hexagonal antiperovskite Ba3NSb (P63/mmc) / optPBE-vdW / calculated lowest direct bandgap: 0.844 eV
BaCu2Si (Pmmn) / r2SCAN / calculated energy band gap: 0.00 eV
Zr5Zn (P-62m), +1.5% shear strain between [1-100] and [11-20] / LDA / density of states within about 0.2 eV of the Fermi energy: 1.018 states/eV per atom
LaLuNb2O8 (Cm), -1% biaxial strain in the (001) plane / r2SCAN / strain energy: 2.056 meV atom⁻¹ / average in-plane stress (tensile positive): -2.450 GPa
CsNaZnO2 (C2/c) / PBEsol+D3(BJ) / effective mass of electrons: 0.31 m0
LaInC (P4/nmm), on the lattice of LaInO / PBEsol / orientationally averaged unscreened plasma frequency: 4.922 eV / ħω_p,ab: 5.826 eV / unscreened plasma frequency along c: 2.190 eV / product of resistivity and electron mean free path, averaged over directions: 10.74 10⁻¹⁶ Ω m² / product of resistivity and electron mean free path in the ab plane: 7.943 10⁻¹⁶ Ω m² / ρ × λ parallel to the c axis: 36.19 10⁻¹⁶ Ω m²
ZrSn2S3Se3 (P3m1) / PET-MAD-S 1.6+D3(BJ) (machine-learned potential) (remark: without LO-TO splitting) / top zone-centre optical mode: 336 cm⁻¹
La2InFeO6 (R-3) / HSE06 (remark: not the ground state) / magnetic moment: 0.50 μB per atom
WTaNbMo3 (Cmm2) / vdW-DF3-opt2 / average volume per atom: 16.3 A^3/atom
strontium titanate (R3c) / r2SCAN / calculated energy band gap: 2.48 eV [measured: SrTiO3 (perovskite, Pm-3m): band gap = 3.3 eV]
Ru2RhNiAl4 (Pmm2), -1% uniaxial strain along [100] / HISS / density of states within about 0.2 eV of the Fermi energy: 0.141 states/eV per atom / strain energy: 1.379 meV atom⁻¹ / σ (uniaxial, tension positive): -3.453 GPa
V2TiReS8 (Pmm2) / rVV10 (remark: without LO-TO splitting) / top zone-centre optical mode: 428 cm⁻¹
RbNa2H2F (I4/mmm) / PBEsol (remark: without LO-TO splitting) / top zone-centre optical mode: 930 cm⁻¹
MgCdTe2 (P-4m2), (001) biaxial strain, ε = -1.2% / r2SCAN / average volume per atom: 34.2 A^3/atom
Ti3MoWAl (I4/mmm) / PBEsol / average volume per atom: 15.7 A^3/atom
AgGa3 (P4/mmm) / PET-OMAD-S (machine-learned potential) / ΔE_f: 0.05 eV atom⁻¹